YZn5 [P6/mmm] / DFT-r2SCAN / rms atomic displacement of yttrium per Cartesian direction at 298 K 0.092 Å / rms atomic displacement of zinc per Cartesian direction at 298 K 0.097 Å
BaLaAgS3 [Pnma, orthorhombic] / r²SCAN+rVV10 / rms atomic displacement of silver per Cartesian direction at 298 K 0.115 Å / rms atomic displacement of barium per Cartesian direction at 298 K 0.112 Å / rms atomic displacement of lanthanum per Cartesian direction at 298 K 0.089 Å / rms atomic displacement of sulfur per Cartesian direction at 298 K 0.099 Å
SrAu2Ge2 [I4/mmm, tetragonal] / DFT-r2SCAN / rms atomic displacement of strontium per Cartesian direction at 298 K 0.103 Å / rms atomic displacement of gold per Cartesian direction at 298 K 0.142 Å / rms atomic displacement of germanium per Cartesian direction at 298 K 0.122 Å
Ca2Mg2CuP3 [P6_3/mmc, hexagonal] / DFT-r2SCAN / rms atomic displacement of calcium per Cartesian direction at 298 K 0.091 Å / rms atomic displacement of magnesium per Cartesian direction at 298 K 0.089 Å / rms atomic displacement of copper per Cartesian direction at 298 K 0.096 Å / rms atomic displacement of phosphorus per Cartesian direction at 298 K 0.082 Å